formula  system  theory  shortest bond from adsorbate C to surface Sc [Å]  shortest bond from adsorbate O to surface Al [Å]  shortest bond from adsorbate C to surface Al [Å]  shortest bond from adsorbate O to surface Sc [Å]  longest C-C bond length within the adsorbate [Å]  longest Sc-O bond length within the adsorbate [Å]
Sc(acac)3 adsorbed on Al/Sc-terminated Al3Sc(111) precovered with 4.9 CH3 per nm²  2.03 nm² cell, acac: acetylacetonate  rev-vdW-DF2  2.44  1.87  2.23  2.32  1.53  2.23